Computed values

Task: estimate the r2SCAN ΔSCF result for a Ga atom (with a share of the trapped electrons; neighbours O at 1.84, 1.85 and 1.94 Å; nearest metal In at 2.81 Å; 2.66 Å from the defect) at interstitial H (charge -1; as a hydroxyl; nearest metals In at 2.6 Å, Ga at 2.7 Å, In at 2.7 Å, In at 2.7 Å and In at 2.8 Å) in amorphous In-Ga-Zn oxide (In:Ga:Zn = 10:1:1) (remark: not checked against measurements; a learned potential made the glass; it may ionize in a larger cell; metals trap two of the electrons, and in HSE06 such forms are almost never as stable as charge +1; without the cell's charged background, about 0.2 eV higher per unit of positive charge).
Answer: core-level Ga 2p binding-energy shift (relative to its element's mean in the defect-free film) -0.61 eV

Task: estimate the PBEsol ΔSCF on r2SCAN geometries result for a Ti atom (bonded to 5 N at 2.05 to 2.16 Å and 1 Cl at 2.43 Å; bonded to the added Cl; in the electrode's outer plane) at interstitial Cl (2.3 Å into the amorphous HfO2 from the electrode's outer plane) in a stack of amorphous HfO2 sandwiched between TiN(001) electrodes with 5.2 additional O atoms/nm² (remark: atoms' shifts narrowly missed their lab check; one small model of the interface; the stack has a lower, rebuilt form; includes a wider rearrangement of the stack).
Answer: core-level Ti 2p3/2 binding energy (from the Fermi level, calibrated to one measured line) 456.03 eV, core-level Ti 2p binding-energy shift (relative to the mean line inside the electrode without the defect) 0.52 eV, initial-state part of the Ti 2p shift (relative to the mean line inside the electrode without the defect) 0.40 eV and final-state (screening) part of the Ti 2p shift (relative to the mean line inside the electrode without the defect) 0.12 eV

Task: estimate the GGA-PBEsol result for Mg/W co-substituted Pca2₁ ZrO2 (Mg on 3.12% of cation sites, W on 3.12% of cation sites) (stress-free, Zr30MgWO64 SQS supercell, one configuration).
Answer: mean static permittivity (at fixed strain) 27.1, static permittivity along the long axis a (at fixed strain) 23.1, static permittivity along b (at fixed strain) 29.4 and static permittivity along the polar axis c (at fixed strain) 28.7

Q: What does r2SCAN+rVV10 give for a C atom (in C7H12HfNO2; bonded to 3 H and N; one of 2 alike) of the adsorbed product of the step O-Hf(C5H5)(NMe2)2* + H2O2 → O-Hf(C5H5)(NMe2)(OOH)* + HNMe2 (earlier: HfCp(NMe2)3 binds at O-H and loses NMe2 as HNMe2) on α-cristobalite SiO2(101) surface with 4.9 single silanol groups per nm² (adsorption density 0.61 nm⁻²) (remark: the product may have lower forms)?
A: The shortest bond length C-H is 1.09 Å, the longest bond length C-H is 1.10 Å, the bond length C-N is 1.46 Å and the height above the adsorbate-free surface's top heavy atom is 3.3 Å.

Q: What does ωB97M-V//ωB97X-D3(BJ) give for gaseous Fe(CO)3(SMe2)⁺ (doublet, cation of: tricarbonyl(dimethyl sulfide)iron) (remark: a ground state's spin is unsure)?
A: The electronic energy of the quartet relative to the doublet is -0.11 eV.

Task: estimate the DD-r2SCAN result for a Mo_i center in monoclinic hafnium(IV) oxide (space group P21/c) (spin magnetic moments of 1 and 2 μB in charge states +3 and +2, respectively, metastable in charge state +2).
Answer: transition level above valence band (+3/+2) 3.55 eV and transition level below conduction band (+3/+2) 3.03 eV

Q: What does r2SCAN-D4//ωB97X-D3(BJ) give for the electron-induced ion-pair dissociation of gaseous RhCl(PF3)2 into PF3⁺ and RhCl(PF3)⁻ (remark: not checked against measurements)?
A: The thermochemical threshold energy at 0 K is 10.30 eV.

Q: What does HSE06 ΔSCF give for an N atom (bonded to 1 H at 1.01 Å and 2 Si at 1.70 to 1.75 Å; 4.6 Å into the amorphous Si3N4 from the interface) in a stack of Si3N4-on-silicon system with (111) substrate orientation (remark: atoms' shifts narrowly missed their lab check; one small model of the interface)?
A: The core-level N 1s binding-energy shift (relative to the mean line inside the amorphous Si3N4) is 0.33 eV.